Formula; Symmetry; System; Method; Remark; Result
BiMoN3; -; sheet; DFT (PBEsol); -; density of states within about 0.4 eV of the Fermi level 0.175 states/eV per atom
Hf3Zr2N5; C2/m; neutral N vacancy (site 3 of 3), 30-atom cell; r2SCAN meta-GGA; -; density of states within about 0.4 eV of the Fermi level 0.326 states/eV per atom
intermetallic MgRuSn4; No. 140; Ag(Mg), 1 of 4 replaced; r2SCAN meta-GGA; -; density of states within about 0.4 eV of the Fermi level 0.191 states/eV per atom
tantalum molybdenum selenide (TaMoSe4); No. 187; Se(Mo)[0], 24-atom host supercell; optB88-vdW; -; density of states within about 0.4 eV of the Fermi level 0.534 states/eV per atom
δ-MoN; No. 186; -; DFT-LDA; -; density of states within about 0.4 eV of the Fermi level 0.397 states/eV per atom
Sr2TiTaO6; P4/mmm; Ba substituting for Sr, 1 in 8; DFT (PBE); -; density of states within about 0.4 eV of the Fermi level 0.218 states/eV per atom
Hf2Si2PI; No. 99; -; r2SCAN meta-GGA; -; density of states within about 0.4 eV of the Fermi level 0.246 states/eV per atom
niobium tungsten sulfide (NbWS4); No. 187; -; r2SCAN+rVV10; doubtful; density of states within about 0.4 eV of the Fermi level 0.347 states/eV per atom
Fe3Si; Fm-3m; As substituting for Si, 1 in 8; DFT (PBE); -; "density of states within about 0.4 eV of the Fermi level 0.795 states/eV per atom; net spin moment of the cell 35.06 μB; largest spin moment on one atom 2.389 μB"
hafnium zirconium titanium nitride (HfZr2Ti2N5); No. 139; Cl(N) (next to 1 Ti and 5 Zr), Cl doping level: 10%; DFT (PBE); -; density of states within about 0.4 eV of the Fermi level 0.418 states/eV per atom
Ba2CaPbNb4O12; No. 69; -; DFT (PBEsol); -; density of states within about 0.4 eV of the Fermi level 0.280 states/eV per atom
tetragonal perovskite SrRuO3; No. 140; N(O) (6-fold site), N doping level: 4.17%; r2SCAN meta-GGA; -; "density of states within about 0.4 eV of the Fermi level 0.270 states/eV per atom; spin polarisation near the Fermi level -78.08 %; net spin moment of the cell 13.01 μB; largest spin moment on one atom 1.531 μB"
intermetallic Mg2PtAg; No. 123; V(Mg)[0], 32-atom host supercell; DFT (PBEsol); -; density of states within about 0.4 eV of the Fermi level 0.320 states/eV per atom
TaWS3Se; No. 156; P(Se), 1 of 4 replaced; PBE+D3(BJ); doubtful; density of states within about 0.4 eV of the Fermi level 0.472 states/eV per atom
lautite (CuAsS); -; Al(As), 1 of 8 replaced; DFT (PBE); -; density of states within about 0.4 eV of the Fermi level 0.165 states/eV per atom
L12 PdCu3; Pm-3m; -; WC; -; density of states within about 0.4 eV of the Fermi level 0.376 states/eV per atom
intermetallic Ag3Zn7; No. 156; Sn(Zn) (site 6 of 7), Sn doping level: 4.76%; DFT (PBE); doubtful; density of states within about 0.4 eV of the Fermi level 0.266 states/eV per atom
iron nitride (FeN); No. 119; V(Fe)[0], (001)-oriented, in-plane biaxial strain of +2.4%, supercell size 32 atoms; DFT (PBEsol); -; density of states within about 0.4 eV of the Fermi level 0.529 states/eV per atom
intermetallic TiVFe2; No. 123; (001) biaxial strain, ε∥ = +1%; DFT (PBEsol); -; "density of states within about 0.4 eV of the Fermi level 0.936 states/eV per atom; spin polarisation near the Fermi level 38.00 %; largest spin moment on one atom 0.561 μB"
ordered Zr0.5Ti0.5N; No. 166; V(N)[0], 28-atom host supercell; DFT (PBEsol); -; density of states within about 0.4 eV of the Fermi level 0.392 states/eV per atom
Cr3Si-type Nb3Si; -; -; DFT (PBEsol); doubtful; density of states within about 0.4 eV of the Fermi level 1.026 states/eV per atom
AgSbTe2; No. 166; Mg(Ag), 1 of 7 replaced; DFT (PBE); -; density of states within about 0.4 eV of the Fermi level 0.228 states/eV per atom
cobalt nickel silicide (CoNi3Si8); No. 47; B(i)[0], 24-atom host supercell; DFT-LDA; -; density of states within about 0.4 eV of the Fermi level 0.272 states/eV per atom
Cd3Se2Te; No. 164; -; r2SCAN meta-GGA; -; density of states within about 0.4 eV of the Fermi level 0.168 states/eV per atom
intermetallic Li3Zn; No. 225; Bi(Zn), 1 of 8 replaced; PW91; -; density of states within about 0.4 eV of the Fermi level 0.398 states/eV per atom
Co3Ni2Si10; C2/m; Al substituting for Si (next to 2 Co and 2 Ni), 3.33% Al; DFT-LDA; -; density of states within about 0.4 eV of the Fermi level 0.246 states/eV per atom
ordered SnS1.5Te0.5; No. 156; Bi(Te), 1 of 4 replaced; revPBE+D3(BJ); -; density of states within about 0.4 eV of the Fermi level 0.287 states/eV per atom
titanium niobium tantalum carbide (Ti2NbTa2C5); No. 160; -; TPSS; -; density of states within about 0.4 eV of the Fermi level 0.305 states/eV per atom
TaNb3AsP3; No. 25; V(Nb)[0] (next to 4 As and 2 P), 32-atom host supercell; r2SCAN+SOC; -; density of states within about 0.4 eV of the Fermi level 0.387 states/eV per atom
SnSi2Ge3; P3m1; -; r2SCAN meta-GGA; -; density of states within about 0.4 eV of the Fermi level 0.060 states/eV per atom
hafnium zirconium titanium nitride (Hf2ZrTi4N7); No. 107; -; DFT (PBEsol); -; density of states within about 0.4 eV of the Fermi level 0.381 states/eV per atom
TaW3Si8; Fmmm; Al substituting for Si (next to 5 Si, 1 Ta and 4 W), 1 in 16; DFT (PBE); -; density of states within about 0.4 eV of the Fermi level 0.258 states/eV per atom